cubic CoSi (P2₁3), isolated [100] nanowire with a diameter of 0.65 nm, made, 14 atoms per repeat, as Co7Si7
functional: r²SCAN
fractional coordination loss 1 − ⟨Z⟩/Z_bulk of the ideal cut (neighbors within 2.75 Å): 36 %
proportion of under-coordinated atoms in the unrelaxed, as-cut geometry: 86 %

c-In₂O₃, Fe_In defect, on the In site with 6 O neighbours at a mean 2.18 Å, net spin 3 μB at charge +2 and 4 μB at charge +1, in a metastable form at charge +1
functional: HISS
remark: a lower electronic state was found; the host also self-traps holes; such barriers missed their lab check, and real ones can be far lower
classical barrier to hole trapping by the defect in charge state +1, from configuration-coordinate curves: 0.05 eV
Marcus barrier for valence-band hole capture by the +1 charge state: 0.07 eV

hcp-Ru STGB (101̄1)[12̄10] with F solute, one solute atom per 0.66 nm²
functional: PBEsol
remark: only its sign in r2SCAN was checked against measurements
Rice-Wang change in cleavage work per impurity atom (negative when embrittling), impurity left in place on cleavage: -3.21 eV

wurtzite GaN with B on 8.33% of the cation sites, (0001) film at +3% biaxial strain, one quasi-random Ga44B4N48 cell
functional: r2SCAN+rVV10
calculated density: 5.813 g/cc
effective frequency of polar phonons polarized perpendicular to c: 513 1/cm
effective polar phonon frequency for E ∥ c: 521 1/cm